With r²SCAN, we obtain for PtCu4Si in C2/m a mean atoms-in-molecules (AIM) charge on Pt of -0.92 e, a mean atoms-in-molecules (AIM) charge on Cu of 0.12 e and a mean atoms-in-molecules (AIM) charge on Si of 0.44 e. Calculations on BaCu4VO(PO4)4 in P4212 with r2SCAN+U yield a mean atoms-in-molecules (AIM) charge on Ba of 1.74 e, a mean atoms-in-molecules (AIM) charge on Cu of 1.29 e, a mean atoms-in-molecules (AIM) charge on V of 2.21 e, a mean atoms-in-molecules (AIM) charge on P of 3.88 e and a mean atoms-in-molecules (AIM) charge on O of -1.45 e. Calculations on Ti2O (dititanium oxide) in Cmcm with r²SCAN yield a mean atoms-in-molecules (AIM) charge on Ti of 0.73 e and a mean atoms-in-molecules (AIM) charge on O of -1.47 e. Calculations on MnZrV2O6 (manganese zirconium vanadium oxide) in P1 with r2SCAN+U yield a mean atoms-in-molecules (AIM) charge on Mn of 1.54 e, a mean atoms-in-molecules (AIM) charge on Zr of 2.62 e, a mean atoms-in-molecules (AIM) charge on V of 1.95 e and a mean atoms-in-molecules (AIM) charge on O of -1.34 e. With r2SCAN+U, we obtain for K3WF7 (potassium tungsten fluoride) in Cm a mean atoms-in-molecules (AIM) charge on K of 0.91 e, a mean atoms-in-molecules (AIM) charge on W of 2.72 e and a mean atoms-in-molecules (AIM) charge on F of -0.78 e. With r²SCAN, we obtain for UGeH in Cmcm a mean atoms-in-molecules (AIM) charge on U of 1.53 e, a mean atoms-in-molecules (AIM) charge on Ge of -0.89 e and a mean atoms-in-molecules (AIM) charge on H of -0.64 e. Calculations on YSb2 (yttrium antimonide) in Cmce with r2SCAN+rVV10 yield a mean atoms-in-molecules (AIM) charge on Y of 1.68 e and a mean atoms-in-molecules (AIM) charge on Sb of -0.84 e. Calculations on MnRhGe (manganese rhodium germanide) in Pnma with r²SCAN yield a mean atoms-in-molecules (AIM) charge on Mn of 0.87 e, a mean atoms-in-molecules (AIM) charge on Rh of -0.79 e and a mean atoms-in-molecules (AIM) charge on Ge of -0.07 e. With r²SCAN, we obtain for Cs2B12H12 in Fm-3 a mean atoms-in-molecules (AIM) charge on Cs of 0.89 e, a mean atoms-in-molecules (AIM) charge on B of 0.50 e and a mean atoms-in-molecules (AIM) charge on H of -0.65 e. With r²SCAN, we obtain for Co3MnN4 (cobalt manganese nitride) in I-42m a mean atoms-in-molecules (AIM) charge on Co of 1.11 e, a mean atoms-in-molecules (AIM) charge on Mn of 1.49 e and a mean atoms-in-molecules (AIM) charge on N of -1.21 e. Calculations on YAg5Zn2 in Immm with r²SCAN yield a mean atoms-in-molecules (AIM) charge on Y of 1.71 e, a mean atoms-in-molecules (AIM) charge on Ag of -0.31 e and a mean atoms-in-molecules (AIM) charge on Zn of -0.09 e. With r²SCAN, we obtain for the Y-Rh-Ga compound Y8RhGa3 in P6_3mc a mean atoms-in-molecules (AIM) charge on Y of 1.33 e, a mean atoms-in-molecules (AIM) charge on Rh of -3.34 e and a mean atoms-in-molecules (AIM) charge on Ga of -2.44 e. With r²SCAN, we obtain for Sr2AuGa in P21/m a mean atoms-in-molecules (AIM) charge on Sr of 1.31 e, a mean atoms-in-molecules (AIM) charge on Au of -1.58 e and a mean atoms-in-molecules (AIM) charge on Ga of -1.04 e. Calculations on the Ag-Au-Al compound AgAu2Al2 in P-1 with r²SCAN yield a mean atoms-in-molecules (AIM) charge on Ag of -0.32 e, a mean atoms-in-molecules (AIM) charge on Au of -1.52 e and a mean atoms-in-molecules (AIM) charge on Al of 1.69 e. Calculations on La2AuAl3 in Fmmm with r²SCAN yield a mean atoms-in-molecules (AIM) charge on La of 1.44 e, a mean atoms-in-molecules (AIM) charge on Au of -2.18 e and a mean atoms-in-molecules (AIM) charge on Al of -0.24 e. With r²SCAN, we obtain for the Ba-Ru-Ga compound BaRuGa3 in Cm a mean atoms-in-molecules (AIM) charge on Ba of 1.16 e, a mean atoms-in-molecules (AIM) charge on Ru of -0.89 e and a mean atoms-in-molecules (AIM) charge on Ga of -0.09 e. Calculations on BaSrAg2Bi2 in P-3m1 with r2SCAN+rVV10 yield a mean atoms-in-molecules (AIM) charge on Ba of 1.31 e, a mean atoms-in-molecules (AIM) charge on Sr of 1.42 e, a mean atoms-in-molecules (AIM) charge on Ag of -0.39 e and a mean atoms-in-molecules (AIM) charge on Bi of -0.98 e. With r²SCAN, we obtain for the La-Fe-Ga compound La5Fe3Ga2 in I2_13 a mean atoms-in-molecules (AIM) charge on La of 0.93 e, a mean atoms-in-molecules (AIM) charge on Fe of -0.96 e and a mean atoms-in-molecules (AIM) charge on Ga of -0.87 e. Calculations on NiPd2F8 in C2/m with r2SCAN+U yield a mean atoms-in-molecules (AIM) charge on Ni of 1.56 e, a mean atoms-in-molecules (AIM) charge on Pd of 1.62 e and a mean atoms-in-molecules (AIM) charge on F of -0.60 e. Calculations on Ni14AlSb (nickel aluminum antimonide) in P4/mmm with r²SCAN yield a mean atoms-in-molecules (AIM) charge on Ni of -0.17 e, a mean atoms-in-molecules (AIM) charge on Al of 1.94 e and a mean atoms-in-molecules (AIM) charge on Sb of 0.37 e. With r²SCAN, we obtain for the Ta-Sn compound TaSn2 in Fddd a mean atoms-in-molecules (AIM) charge on Ta of 0.59 e and a mean atoms-in-molecules (AIM) charge on Sn of -0.29 e. With r²SCAN, we obtain for the Ti-Pd-Zn compound Ti2Pd4Zn3 in C2/m a mean atoms-in-molecules (AIM) charge on Ti of 1.48 e, a mean atoms-in-molecules (AIM) charge on Pd of -0.82 e and a mean atoms-in-molecules (AIM) charge on Zn of 0.11 e. Calculations on the Mg-In-Ga compound Mg5In2Ga in I4/mmm with r²SCAN yield a mean atoms-in-molecules (AIM) charge on Mg of 1.23 e, a mean atoms-in-molecules (AIM) charge on In of -1.32 e and a mean atoms-in-molecules (AIM) charge on Ga of -3.50 e. Calculations on Y7In3N2 (yttrium indium nitride) in Cmmm with r²SCAN yield a mean atoms-in-molecules (AIM) charge on Y of 1.49 e, a mean atoms-in-molecules (AIM) charge on In of -2.09 e and a mean atoms-in-molecules (AIM) charge on N of -2.07 e. Calculations on TlCu7S4 in P4/n with r²SCAN yield a mean atoms-in-molecules (AIM) charge on Tl of 0.64 e, a mean atoms-in-molecules (AIM) charge on Cu of 0.41 e and a mean atoms-in-molecules (AIM) charge on S of -0.88 e. With r²SCAN, we obtain for TaNb2Ga in P4/mmm a mean atoms-in-molecules (AIM) charge on Ta of 0.01 e, a mean atoms-in-molecules (AIM) charge on Nb of 0.39 e and a mean atoms-in-molecules (AIM) charge on Ga of -0.80 e. With r2SCAN+rVV10, we obtain for KAg2BiCl6 in R3 a mean atoms-in-molecules (AIM) charge on K of 0.87 e, a mean atoms-in-molecules (AIM) charge on Ag of 0.62 e, a mean atoms-in-molecules (AIM) charge on Bi of 1.76 e and a mean atoms-in-molecules (AIM) charge on Cl of -0.64 e. With r²SCAN, we obtain for SbP4O12 in P21 a mean atoms-in-molecules (AIM) charge on Sb of 2.69 e, a mean atoms-in-molecules (AIM) charge on P of 3.88 e and a mean atoms-in-molecules (AIM) charge on O of -1.52 e. Calculations on the Zr-Nb compound ZrNb7 in R-3m with r²SCAN yield a mean atoms-in-molecules (AIM) charge on Zr of 0.76 e and a mean atoms-in-molecules (AIM) charge on Nb of -0.11 e. Calculations on the Mg-Mn-Ni compound MgMnNi4 in F-43m with r²SCAN yield a mean atoms-in-molecules (AIM) charge on Mg of 1.61 e, a mean atoms-in-molecules (AIM) charge on Mn of 0.60 e and a mean atoms-in-molecules (AIM) charge on Ni of -0.55 e. With r²SCAN, we obtain for Zr2NiSi2 (zirconium nickel silicide) in C2/m a mean atoms-in-molecules (AIM) charge on Zr of 1.44 e, a mean atoms-in-molecules (AIM) charge on Ni of -0.84 e and a mean atoms-in-molecules (AIM) charge on Si of -1.02 e. With r²SCAN, we obtain for Li2Ba3Si2 (lithium barium silicide) in Pbcm a mean atoms-in-molecules (AIM) charge on Li of 0.84 e, a mean atoms-in-molecules (AIM) charge on Ba of 1.08 e and a mean atoms-in-molecules (AIM) charge on Si of -2.46 e.